Computed values

1. HfO₈Si₂Zr in I-4m2: GGA-PBE energy of mixing from HfSiO4 and ZrSiO4 in the I41/amd structure 1.077 meV/atom